{"formula": "amorphous SiO2 with a surface OH density of 4.1 nm⁻²", "case": "etch step (*O)3SiF + HF(g) + MeOH(g) → (*O)2SiF2 + *OH + CH3OH(g) (HF breaking the Si-O back bond, with MeOH as the proton's relay), Si site with initial bond lengths Si-F 1.58 Å and Si-O 1.60, 1.61, 1.63 Å, breaking the 1.63 Å bond, 1.45 nm² cell", "xc": "r2SCAN+rVV10", "remark": "one patch of a glass that a learned potential made; one site of one small amorphous model; the reference surface relaxed to a lower form; the surface is metastable, as it has a lower form", "post-reaction outward dipole of the simulation cell minus that of the pre-reaction surface (any gas-phase product excluded) [e Å]": 0.03}
{"formula": "β-Si3N4(10-10) with NH2 and NH coverages of 4.5 and 4.5 nm⁻²", "case": "band of the wag of NH2 bonded to Si (mixed with the bend of NH bonded to Hf and Si; motion of the slab's own bonds; the lower in wavenumber of 2 such; one mode per cell) at the reacting site after the step N-H* + HfCl4 → N-HfCl3* + HCl, cell area 1.3 nm²", "xc": "r2SCAN+rVV10", "remark": "such values missed their lab check in r2SCAN+rVV10; the product may have lower forms", "harmonic frequency [cm⁻¹]": 729}
{"formula": "bare Cu(111)", "case": "C atom (in C2H5; bonded to 2 H and C, and to 3 Cu of the surface) of the adsorbed product of the step ZnEt* → Zn* + Et* (earlier: ZnEt2 dissociates at its bond to Et), coverage 1.14 per nm²", "xc": "PBEsol ΔSCF on r2SCAN+rVV10 geometries", "remark": "its lab check passed, but had no case like this; the product may have lower forms", "binding energy of the C 1s photoemission line (zero at the Fermi level, calibrated using one measured line) [eV]": 283.85}
{"formula": "ZB GaAs", "case": "substitutional Co impurity at the Ga site, charge -1, spin 3/2, about Td symmetry, nucleus: As with 4 Ga at 2.45 to 2.46 Å, 6.18 Å from the atom with the most spin, mean of 12 alike", "xc": "DD-PBE0 on HSE06 geometries", "remark": "the isotropic part lacks core polarization", "⁷⁵As isotropic hyperfine coupling constant a_iso [MHz]": 8.18, "⁷⁵As dipolar hyperfine coupling A_dip (A∥ = A_iso + 2A_dip) [MHz]": 1.30}
{"formula": "the reaction HCHO* → HCO* + H* on Rh(111) precovered with 3.0 PF3 per nm²", "case": "1.01 nm² cell", "xc": "harmonic transition-state theory on r2SCAN+rVV10//rev-vdW-DF2", "remark": "the same calculation in rev-vdW-DF2 missed its lab check on clean surfaces' barriers; any barrier to entering the layer is left out; the slab's lower magnetic state isn't used", "log10 of the reactive sticking probability at 300 °C, assuming no blocking by the layer": 0.0}
{"formula": "a 4-atom Mg cluster on TiN(111), with a full layer of F in the places of the next N", "case": "lowest flat-lying form", "xc": "r2SCAN+rVV10", "remark": "an idealized termination", "shortest Mg-Mg internuclear distance in the cluster [Å]": 2.97, "d_min(F_surf) [Å]": 2.10, "sum of the Hirshfeld spin moments of the cluster atoms [μ_B]": 0.0, "E_adh, frozen free-cluster reference (positive = bound) [eV]": 2.30}
{"formula": "a parallel bilayer of MgBr2 in AbC BcA stacking", "case": "sites lettered from the bottom, anions in capitals", "xc": "r2SCAN+rVV10", "interlayer distance between facing atomic planes [Å]": 3.311, "wavenumber of the rigid-layer shear mode [cm⁻¹]": 14.1, "interlayer breathing frequency ωLB in the rigid-layer model [cm⁻¹]": 30.7}
{"formula": "otherwise hydrogen-covered AlN(0001) surface", "case": "reaction Ga(C2H5)3(g) + NH2* → NH(Ga(C2H5)2)* + C2H6(g) (exchange with a surface group; the two bonds swap partners) at a surface Al atom, 75% H coverage of the top-layer atoms, H bonded to a neighbouring Al, lateral cell area 1.00 nm²", "xc": "r2SCAN+rVV10", "remark": "not checked against measurements; the surface rearranged as it relaxed", "overall reaction energy, from separated reactants to separated products [eV]": -1.33, "E(adsorbed products) − E(separated reactants), before desorption [eV]": -2.03, "desorption energy of the gaseous product [eV]": 0.69}
{"formula": "amorphous Ga2O3", "case": "reaction Ga-O + H2S → Ga-SH + H-O of one molecule with one Ga-O bond, at one 1.85 Å bond picked as typical, with the attacked Ga bonded to 5 O, and the leaving O to 2 Ga at an angle of 126° to the bond", "xc": "r2SCAN+rVV10", "remark": "this method missed its lab check on reaction energies; a learned potential made the glass; other bonds change too; the search is unsure in glasses with a metal; the attacked bond doesn't fully break", "Gibbs free energy of reaction at 25 °C with each gas at 1 bar [eV]": 1.35, "Gibbs free energy of reaction at 400 °C with each gas at 1 bar [eV]": 2.05, "Gibbs free energy of reaction at 900 °C with each gas at 1 bar [eV]": 2.96}
{"formula": "V2N", "sg": "No. 162", "case": "substitutional K impurity at the vanadium site, rich limits from the elemental reference phases or the onset of spontaneous vacancy formation, neglecting secondary compound phases", "xc": "RPBE on r2SCAN geometries", "remark": "not checked against measurements", "heat of solution of bulk potassium at the V-rich limit [eV]": 7.15, "heat of solution of bulk potassium at the N-rich limit [eV]": 5.87}
{"formula": "Si2H6 adsorbed on Si-terminated NbSi2(10-12) precovered with 16.3 F per nm²", "case": "1.53 nm² cell", "xc": "rev-vdW-DF2", "remark": "this method missed its lab check on clean surfaces; the surface itself rearranges; it may split as it lands; an adsorbed state may be short-lived; the layer has a lower arrangement that the search missed; may include a further rebuilding of the surface; it binds differently on the clean surface", "adsorption energy penalty vs. the clean surface (positive = weaker binding) [eV]": 0.66}
{"formula": "Ga-doped polar orthorhombic Hf0.5Zr0.5O2 (Pca2₁) with Ga on 12.5% of cation sites and charge-compensating vacancies on 3.12% of O sites", "case": "Hf14Zr14Ga4O62 SQS supercell, one configuration, matched to the polar phase's (001) plane at 0% biaxial strain, own lowest-energy orientation", "xc": "r2SCAN+rVV10", "CN_eff(Ga)": 5.1, "mean bond length around Ga [Å]": 1.960, "CN_eff(Hf)": 6.4, "mean bond length around Hf [Å]": 2.116, "CN_eff(Zr)": 6.4, "mean bond length around Zr [Å]": 2.129}
{"formula": "transfer of one hydrogen atom from AlH(CH3)2* to the surface, leaving Al(CH3)2*, on Al3Sc(111) (Al/Sc-terminated, 4.3 preadsorbed N(CH3)2/nm²)", "case": "surface cell area 1.16 nm²", "xc": "rev-vdW-DF2", "remark": "this method missed its lab check on clean surfaces' barriers; any barrier to entering the layer is left out", "ETS − E(gas-phase reactant) [eV]": -1.35}
{"formula": "initially bare (110)-oriented rutile GeO2 after a surface uptake of 0.9 × 10¹⁴ HBr/cm²", "case": "1.07 nm² surface cell", "xc": "r2SCAN+rVV10", "remark": "from a provisional projection; sensitive to the slab's thickness", "mean H-O ICOHP for added H bonded to 1 O [eV]": -8.74, "average H–O ICOBI of added H atoms coordinated to 1 O": 0.71}
{"formula": "a-In–Ga–Zn–O with cation ratio In:Ga:Zn = 1:3:6", "case": "O atom (of those within 4 Å) whose 1s level changes most at an O vacancy (charge +2)", "xc": "r2SCAN with a full core hole", "remark": "such values missed their lab check; a learned potential made the glass; some sites aren't minima in HSE06; most sites include a lasting rearrangement of the glass", "mean O K-edge leading-edge position at 0.25 Mb for the 3 sites with 1 Ga and 2 Zn in the first coordination shell (1 eV broadening, calibrated to the experimental ZnO peak position) [eV]": 531.90, "mean O K-edge leading-edge position at 0.25 Mb for the 6 sites with 1 Ga and 3 Zn in the first coordination shell (1 eV broadening, calibrated to the experimental ZnO peak position) [eV]": 532.39, "site-averaged O K-edge XANES onset energy (4 sites with 1 In, 1 Ga, and 1 Zn nearest neighbors, 0.25 Mb cross-section criterion, 1 eV broadening, energy scale aligned with the measured ZnO peak) [eV]": 531.67, "site-averaged O K-edge XANES onset energy (7 sites with 1 In, 1 Ga, and 2 Zn nearest neighbors, 0.25 Mb cross-section criterion, 1 eV broadening, energy scale aligned with the measured ZnO peak) [eV]": 532.30, "mean O K-edge leading-edge position at 0.25 Mb for the 3 sites with 1 In and 3 Zn in the first coordination shell (1 eV broadening, calibrated to the experimental ZnO peak position) [eV]": 531.79, "mean O K-edge absorption onset over the 3 sites bonded to 4 Zn (cross-section threshold 0.25 Mb, 1 eV broadening, calibrated to the measured ZnO peak) [eV]": 532.13}
{"formula": "vapor-phase ligand metathesis of SiF4 with SiH2I2 giving SiF3I and SiH2FI", "xc": "CCSD(T)//ωB97X-D3(BJ)", "remark": "not checked against measurements; its basis overbinds saddles with such heavy atoms, so the barrier is probably too low", "enthalpy of the singlet transition state relative to the separated reactants at 298 K [kJ/mol]": 179.8}